compound	case	functional	distance from the Er atom to its nearest neighbour, P (charge +1) [Å]	displacement of the Er atom from the lattice site (charge +1) [Å]	distance from the Er atom to its nearest neighbour, P (charge 0) [Å]	displacement of the Er atom from the lattice site (charge 0) [Å]
zinc-blende BP	Er replacing B	HSE06	2.43	0.82	2.46	0.81